Simulation summary

formula, space group, method, formation enthalpy [eV atom⁻¹]
KCsLi2S2, P4mm, mBEEF, -1.38